At the PBEsol level, LaNiO6I (P312) shows a calculated energy gap of 1.1 eV.
At the rMS-RPBEl level, Au2CuPbS4 (I-42m) shows a calculated energy gap of 0.0 eV.
According to rVV10, CS2 (Pbcn) (at 0.5 GPa) has a calculated energy gap of 2.4 eV.
At the WC level, AsCu$_3$ (#221) shows a calculated energy gap of 0.0 eV.
At the HSE06 level, NiAu$_2$AgIn$_2$ (#160) shows a calculated energy gap of 0.0 eV.
According to HSE12, ordered LaLiSi$_{0.25}$Ge$_{0.75}$ (#5) (at the lattice parameters of La$_4$Zn$_4$SiGe$_3$) has a calculated energy gap of 0.0 eV.
At the LAK level, PbLa$_2$Nb$_2$O$_9$ (#139) shows a calculated energy gap of 2.0 eV.
According to optB88-vdW, Y$_4$OTe$_5$ (#12) has a calculated energy gap of 0.0 eV.
According to HSE06+D3(BJ), C$_6$H$_9$N$_3$S$_2$ (#4) (+1.5% (001) biaxial strain) (remark: doubtful: the cell isn't fully relaxed) has a calculated energy gap of 2.9 eV.
According to HSE06, IrMn$_3$Ag$_2$ (#6) (-1% (001) biaxial strain) has a calculated energy gap of 0.0 eV.
At the HSE06 level, ScRhSn (Pnma) shows a calculated energy gap of 0.0 eV.
At the LDA level, MoSiGe (P3212) shows a calculated energy gap of 0.0 eV.
According to LDA (VWN), Pt$_5$Cu (#123) has a calculated energy gap of 0.0 eV.
According to HSE06, CSe$_2$ (#164) has a calculated energy gap of 0.0 eV.
At the HSE06 level, HfRh$_5$ (#65) (+0.5% (001) biaxial strain) shows a calculated energy gap of 0.0 eV.
At the TPSS level, RaCr$_2$Bi$_2$ (#139) shows a calculated energy gap of 0.0 eV.